DFT results

At the GGA-PBEsol level, Li₁₀SnP₂S₁₂ (P4₂mc, No. 105) shows a volume of 19.2 Å³/atom. According to r²SCAN, Sc₈ZrP₆ (R3̄, No. 148) (pressurized to 1.5 GPa) has a volume of 20.2 Å³/atom. According to GGA-PBEsol, Hg₃S₂Se (P6₃mc, No. 186) has a volume of 26.7 Å³/atom. At the PET-OMat-S (machine-learned potential) level, Pb₇SSe₅Te (R3m, No. 160) (ε_[0001] = -1.5%, uniaxial) shows a volume of 30.2 Å³/atom. According to MACE-MPA-0 (machine-learned potential), Y₇Ni₂TeSe (Imm2, No. 44) (ε_[001] = +0.5%, uniaxial) has a volume of 25.7 Å³/atom. According to r2SCAN+D3(BJ), Hf₃TiSe₅Te₃ (P3m1, No. 156) (ε_[11̄00] = +2.4%, uniaxial) has a volume of 26.6 Å³/atom. At the GGA-PBEsol level, In2Ga3As3Sb2 (R3m) (+0.75% uniaxial strain along [0001]) shows a volume of 27.4 Å³/atom. According to PET-OMat-S (machine-learned potential), La₃FeAl₂O₉ (Cmmm, No. 65) (ε_[010] = -1.6%, uniaxial) has a volume of 11.1 Å³/atom. At the GGA-PBEsol level, BaSBr (Immm, No. 71) shows a volume of 34.2 Å³/atom. According to r²SCAN, Au₂CoGeS₄ (Pmn2₁, No. 31) (in the ferromagnetic phase) has a volume of 21.2 Å³/atom. At the PET-OMAD-S (machine-learned potential) level, GaAl₃P₂Sb₂ (Amm2, No. 38) shows a volume of 24.3 Å³/atom. At the BEEF-vdW level, IrCo₅Al₆ (Cmmm, No. 65) shows a volume of 12.1 Å³/atom.